Compound; System; Method; Remark; C_Q(¹⁷O) [MHz]; Asymmetry parameter η of the electric field gradient tensor
amorphous InGaZnO4 with a low mass density of 5.53 g cm⁻³; "O atom (bonded to 2 In and 1 Ga; 3.34 Å from the defect) at interstitial H (charge -1; as a hydroxyl; nearest metals Ga at 2.4 Å, Zn at 2.5 Å, Ga at 2.7 Å, In at 2.9 Å and Zn at 3.0 Å)"; r²SCAN; "such values missed their lab check; a learned potential made the glass; metals trap two of the electrons, and in HSE06 such forms are almost never as stable as charge +1; includes a lasting rearrangement of the glass"; 4.57; 0.73